First-principles data

Mo<sub>2</sub>O<sub>9</sub>SbY (No. 15); r²SCAN+rVV10; formation energy: -2.41 eV per atom
OV (No. 59); Boltzmann equation in r²SCAN+U; share of the lattice thermal conductivity that is tunnelling between modes at 300 K by the Boltzmann equation in r2SCAN+U: 0.00 %; mean width of the phonons, as a share of their frequency, at 300 K by the Boltzmann equation in r2SCAN+U: 0.50 %
C<sub>2</sub>TiW (No. 166); DFT-r2SCAN; shear modulus: 230 GPa; Young's modulus: 557 GPa
BiO<sub>5</sub>RbSr<sub>2</sub> (No. 14); r²SCAN+rVV10; strength of the strongest infrared line: 526 km/mol per formula unit; strength per volume of all the infrared lines: 29.73 km/mol per Å³; share of the strongest infrared line in the strength of all: 11 %; highest vibration at Γ, without the longitudinal shift: 572 cm⁻¹
Cu2InSe3 (Cc); HSE06+D3; formation energy: -0.36 eV per atom
Ba<sub>2</sub>La<sub>2</sub>MgO<sub>12</sub>Ti<sub>3</sub> (No. 1); DFT-HSE06; theoretical band gap: 3.79 eV
Heusler Ag<sub>2</sub>GdIn, U: 5, valence: 3; r²SCAN+U, with Gd³⁺ and U = 5 eV; band gap with the 4f electrons by r2SCAN+U: 0.00 eV
Pu2C3-type C<sub>3</sub>Y<sub>2</sub>; DFT-r2SCAN; root-mean-square Fermi velocity: 1.93 10⁵ m/s; plasma frequency along a: 1.35 eV; plasma frequency along b: 1.35 eV; plasma frequency along c: 1.35 eV
GaTi<sub>3</sub>Zn<sub>2</sub> (No. 65); DFT-r2SCAN; density: 6.16 g/cm³; energy above competing phases: 12 meV/atom; cohesive energy: 3.67 eV/atom; states at Fermi level: 0.43 per eV per atom
Ag2CdSiTeS3 (Cm), (001) surface, another cut; r²SCAN+rVV10 (remark: may be polar); surface energy: 0.97 J/m²
PRbSn (No. 186); a thermal average over PBEsol's bands (fitted to HSE06's, with spin-orbit coupling); holes' conductivity mass on HSE06's bands: 0.422 mₑ
chalcopyrite P<sub>2</sub>SnZn (No. 122); DFT-r2SCAN; density: 4.52 g/cm³; energy above competing phases: -26 meV/atom; cohesive energy: 3.14 eV/atom; vs measured: density = 4.527 g/cm³ (chalcopyrite, X-ray)